DFT results

An In atom (bonded to 5 O; 3.87 Å from the defect) at interstitial H (charge +1; as a hydroxyl; nearest metals Zn at 2.3 Å, In at 2.7 Å, In at 2.7 Å, In at 2.8 Å and Zn at 3.0 Å) in amorphous phase of InGaZnO4 (3 K/ps quench) was studied in LAK on r2SCAN geometries (remark: such values missed their lab check, which had only other elements; a learned potential made the glass), where its indium-115 quadrupolar coupling C_Q equals -319 MHz.